Computed values

crystal	symmetry	case	experiment	theory	remark	result
Ca2BiF	No. 14	Ca monovacancy (VCa), Wyckoff position 4e (0.04, 0.24, 0.38), at the chemical potential limit most favorable to the defect	-	r2SCAN+rVV10 with HSE06 band edges	further charges may be stable	defect formation energy at the valence band maximum (q = -1) 2.17 eV; defect formation energy at the valence band maximum (q = -2) 2.50 eV
MoO3-II	P21/m	Cl on O's site, site 2e at 0.23 0.25 0.45	-	HSE06	further charges may be stable	zero-phonon transition energy for hole capture by the q = 0 defect 2.37 eV; d_FC (hole capture, initial charge state 0) 0.69 eV; average vibrational quantum for hole capture by a center of charge 0 84 meV; lower bound on the Huang–Rhys factor S for hole capture in charge state 0 8.2; classical hole capture barrier (q = 0) 1.01 eV; emission peak energy for radiative hole capture in charge state 0 1.67 eV
SrAg2GeSi(001)	No. 107	terminated by 2 Ag, with Si beneath	-	r2SCAN	-	work function φ 3.7 eV
AgMn3Cr8S16	R3m	(0001) surface, ending in half a plane of Cr over Mn, 3 S, S, 3 Cr and S	-	r2SCAN	-	work function φ 5.2 eV
Sr2Bi2O2S3	No. 12	Sr monovacancy (VSr)	-	HSE06	-	charge-state transition level (4+/2−) referenced to the VBM 0.82 eV; charge-state transition level (4+/2−) under the CBM 1.25 eV
Sr3SiO5(100)	No. 140	Sr-terminated, with 2 O beneath, from the bulk band edges	-	r2SCAN	The ionisation energy lies outside the usual range, so it may be wrong	ionization potential (IP) 1.8 eV
La2MoO6	No. 142	O monovacancy (VO), 16e site (0.24, 0, 0.25)	-	HSE06	further charges may be stable	charge-state transition level (2+/+) referenced to the VBM 3.34 eV; charge-state transition level (2+/+) under the CBM 0.66 eV
LaSnO	P4/nmm	(101) surface, ending in Sn over O	-	r2SCAN	-	work function φ 3.2 eV
SrPtSi(111)	No. 198	Pt-terminated, with 3 Si beneath	-	r2SCAN	-	work function φ 4.0 eV
MgAs4	No. 92	Mg monovacancy (VMg)	-	r2SCAN with HSE06 band edges	further charges may be stable	charge-state transition level (−/2−) referenced to the VBM 0.49 eV; charge-state transition level (−/2−) under the CBM 0.98 eV
NaLaGa4S8	No. 70	-	-	r2SCAN with HSE06 band edges	-	p-type doping limit above the VBM 0.97 eV; n-type doping limit below the CBM 0.46 eV
GaAs	-	Mg–O defect pair (MgGa–OAs)	-	HSE06	shallow levels aren't counted	most positive stable net charge 0 e; lower limit of the stable charge-state range -2 e
ZnRhF5	No. 15	S atom occupying a F lattice site (SF), 4e site (0, 0.12, 0.25)	-	HSE06	-	charge-state transition level (+/0) referenced to the VBM 0.52 eV; charge-state transition level (+/0) under the CBM 2.71 eV; charge-state transition level (0/−) referenced to the VBM 2.01 eV; charge-state transition level (0/−) under the CBM 1.22 eV
La3ONS2	C2/m	S vacancy, site 4i at 0.37 0 0.52	-	r2SCAN with HSE06 band edges	further charges may be stable	number of unpaired electrons in the +2 charge state 0.00; number of unpaired electrons in the +1 charge state 1; number of unpaired electrons in the 0 charge state 0.00
CaF2	No. 225	H_i diffusion, fluorite-type, -1 charge state	-	HSE06	-	energy barrier for three-dimensional migration 0.59 eV
I-Cu2WS4	No. 121	Cl atom occupying a S lattice site (ClS)	-	r2SCAN+rVV10 with HSE06 band edges	-	charge-state transition level (+/0) referenced to the VBM 1.34 eV; charge-state transition level (+/0) under the CBM 0.99 eV; charge-state transition level (0/−) referenced to the VBM 2.30 eV; charge-state transition level (0/−) under the CBM 0.03 eV
SrRh5As2(100)	No. 71	SrRh5As2-terminated, with SrRh5As2 beneath	-	r2SCAN	-	surface energy per unit area 1.4 J/m²
half-Heusler ZrNiBi(100)	-	ZrBi-terminated, with Ni beneath	-	r2SCAN	-	work function φ 3.6 eV
LaCuZn2(001)	No. 63	Zn-terminated, with Zn beneath	-	r2SCAN	-	work function φ 4.3 eV
MoF3(0001)	No. 167	terminated by a half layer of Mo, with 3 F beneath	-	r2SCAN+U	-	on-site magnetic moment μ of the outermost Mo atoms 2.09 Bohr magnetons
In2Si2O7	C2/m	(010) surface, ending in In over 2 O, from the bulk band edges	-	r2SCAN	-	conduction band minimum below the vacuum level 3.5 eV
beta-NaGaO2	-	Mg atom occupying a Na lattice site (MgNa)	-	HSE06	further charges may be stable	charge-state transition level (+/0) referenced to the VBM 4.53 eV; charge-state transition level (+/0) under the CBM 0.13 eV
Ti2C	Fd-3m	dilute Cu solute	-	r2SCAN	it replaces Ti	solution energy referenced to the solute chemical potential at saturation 3.23 eV; volume change -3.5 Å³ per solute atom
alpha-PbO2-type MgF2	-	Mg self-interstitial (Mg_i)	-	r2SCAN with HSE06 band edges	further charges may be stable	number of unpaired electrons in the +2 charge state 0.00; number of unpaired electrons in the +1 charge state 1
ordered Mg0.5Cd0.5Se	No. 160	H interstitial (H_i)	-	HSE06	-	charge-state transition level (+/−) referenced to the VBM 1.64 eV; charge-state transition level (+/−) under the CBM 0.67 eV
SrCuO2	Cmcm	(010) surface, ending in O over Sr, from the bulk band edges	-	HSE06	-	conduction band minimum below the vacuum level 0.8 eV
PrInO3 (praseodymium indate)	Pnma	indium-on-praseodymium antisite	-	r2SCAN with HSE06 band edges	further charges may be stable; 4f levels left out	charge-state transition level (+/0) referenced to the VBM 0.43 eV; charge-state transition level (+/0) under the CBM 3.78 eV; charge-state transition level (0/2−) referenced to the VBM 3.61 eV; charge-state transition level (0/2−) under the CBM 0.59 eV
La2OSeF2	No. 166	neutral F monovacancy (VF), 6c site (0, 0, 0.04), under F-rich conditions	-	r2SCAN	-	defect formation energy without geometry optimisation 6.33 eV; ΔM_tot 1 Bohr magnetons
orthorhombic CaBi2Ta2O9	-	H interstitial (H_i), under the most favorable growth conditions for the defect	-	r2SCAN with HSE06 band edges	-	formation energy with the Fermi level at midgap 0.22 eV
rock-salt YN	-	Y self-interstitial (Y_i)	-	HSE06	further charges may be stable	charge-state transition level (3+/2+) referenced to the VBM 1.10 eV; charge-state transition level (3+/2+) under the CBM 0.00 eV; charge-state transition level (2+/+) referenced to the VBM 1.10 eV; charge-state transition level (2+/+) under the CBM 0.00 eV; charge-state transition level (+/0) referenced to the VBM 1.10 eV; charge-state transition level (+/0) under the CBM 0.00 eV
V3Si0.5Ir0.5	No. 223	substitutionally disordered alloy	-	r2SCAN	-	V/N 13 Å^3/atom
rhombohedral GeTe(11-20)	-	terminated by a half layer of GeTe, with GeTe beneath, from the bulk band edges	GeTe (R3m): electron affinity 4.2 eV (2e+20 carriers per cm³, from Al-Al2O3-GeTe junction, tunnelling)	r2SCAN+rVV10	-	conduction band minimum below the vacuum level 4.1 eV